First-principles data

[PBEsol] Tl₅F₃Br₂ in #12, oxygen-on-fluorine substitution (O_F) (4-fold site), 1/9 substitution: calculated widest gap near the Fermi level = 1.261 eV, calculated gap between filled and empty levels = 0.120 eV